Calculated properties

Within AM05, H at the O position (H_O) (4-fold site) in orthorhombic zirconia (ZrO2) [Pca2_1, no. 29] (6.25% H) is found to have a total spin moment ms of the cell of 0.959 μB and a maximum local spin moment of 0.167 μB. A neutral P-site vacancy (V_P) in rhombohedral RbCd4P2As [R-3m, no. 166] (32-atom cell) was studied in DFT (r2SCAN) (remark: doubtful), where its total spin moment ms of the cell equals 0.335 μB and its maximum local spin moment equals 0.020 μB. Ba substituting for Y (site 2 of 3) in monoclinic Y2O3 [C2/m] (1 in 12) was studied in DFT (PBEsol), where its total spin moment ms of the cell equals 1 μB and its maximum local spin moment equals 0.330 μB. A neutral H interstitial defect (H_i) in orthorhombic Cs2Au2SnS4 [Fddd, no. 70] (36-atom cell) was studied in TASK, where its total spin moment ms of the cell equals 1 μB and its maximum local spin moment equals 0.227 μB. Se substituting for V in LuVO4 [C2/c] (1 in 4) was studied in PBEsol+U, where its total spin moment ms of the cell equals 1 μB and its maximum local spin moment equals 0.269 μB. Mo at the In position (Mo_In) (6-fold site) in rhombohedral In3Se4 [R-3m, no. 166] (1 in 12) was studied in hybrid DFT (HSE06) (remark: doubtful), where its total spin moment ms of the cell equals 2.868 μB. Within DFT (PBEsol), a neutral P-site vacancy (V_P) (site 4 of 4) in triclinic ordered Ga0.125Al0.875P0.5As0.5 [P1, no. 1] (32-atom cell) (remark: doubtful) is found to have a total spin moment ms of the cell of 0.333 μB and a maximum local spin moment of 0.037 μB. A neutral H-site vacancy (V_H) in monoclinic KCrC4H4O10 [C2/m, no. 12] (40-atom cell) was studied in DFT (PBEsol), where its total spin moment ms of the cell equals 5 μB and its maximum local spin moment equals 2.408 μB. Within DFT (r2SCAN), a neutral Sr-site vacancy (V_Sr) (site 3 of 3) in orthorhombic ordered Sr0.75Ca0.25FeO3 [Amm2, no. 38] (40-atom cell) (remark: doubtful) is found to have a total spin moment ms of the cell of 30.58 μB. Se at the Br position (Se_Br) (5-fold site) in tetragonal Rb2HfClBr5 [I4mm, no. 107] (1 in 20) was studied in DFT (PBEsol), where its total spin moment ms of the cell equals 1 μB and its maximum local spin moment equals 0.502 μB. Pb at the Ta position (Pb_Ta) in M'-type yttrium tantalate (1 in 4) was studied in DFT (r2SCAN), where its total spin moment ms of the cell equals 1 μB and its maximum local spin moment equals 0.251 μB. Ru substituting for Cu in 3R beta-CuCNS [R3m] (1 in 8) was studied in r2SCAN+rVV10, where its total spin moment ms of the cell equals 3 μB and its maximum local spin moment equals 1.641 μB. N at the O position (N_O) in trigonal barium zinc oxysulfide (BaZnOS) [P3m1, no. 156] (1 in 9) was studied in DFT (PBEsol), where its total spin moment ms of the cell equals 1 μB and its maximum local spin moment equals 0.521 μB. A neutral In antisite on the Ti site (In_Ti) in tetragonal Hf2TiInN [P4/mmm, no. 123] (30-atom cell) was studied in DFT (PBEsol) (remark: doubtful: the moment doesn't fit the electron count, so bands are partly filled on this k-mesh), where its total spin moment ms of the cell equals 1.236 μB and its maximum local spin moment equals 0.148 μB. Pb substituting for In in InO [I4/mmm] (10% Pb) was studied in DFT (r2SCAN) (remark: doubtful: the moment doesn't fit the electron count, so bands are partly filled on this k-mesh), where its total spin moment ms of the cell equals 0.704 μB and its maximum local spin moment equals 0.088 μB. Within DFT (r2SCAN), Ge at the O position (Ge_O) (1-fold site) in orthorhombic vanadium pentoxide [Pmmn, no. 59] (1 in 20) is found to have a total spin moment ms of the cell of 4 μB and a maximum local spin moment of 0.942 μB.